Computed values

Sc4AlInN6 (No. 12) | HSE06+D3(BJ) | calculated smallest direct gap: 2.145 eV
Pb3HfSnO7 (No. 107) | PBEsol | mean electron effective mass: 0.47 electron masses
Na5InS4 (P21/m) | PBE0@PBE | calculated smallest direct gap: 3.717 eV
tungsten(VI) sulfide (No. 113) | PET-MAD-S 1.6 (machine-learned potential) (remark: doubtful) | volume: 33.3 Å³ per atom
Li2HfWO6 (No. 146), -4.5% uniaxial strain along [0001], other dimensions held | SevenNet-0 (machine-learned potential) | energy relative to the unstrained cell: 15.95 meV/atom | uniaxial stress, positive in tension: -10.41 GPa
Si2GeN4 (P21/m), +2.4% shear strain between [100] and [010] | PBE | calculated band gap: 3.48 eV
In2AlP3 (P3m1) | PBEsol | bulk modulus: 72 GPa
iron ditelluride (No. 194) | SCAN | density of states at the Fermi level: 0.362 states/eV per atom | spin polarisation near the Fermi level: 50.64 % | largest spin moment on one atom: 2.485 μB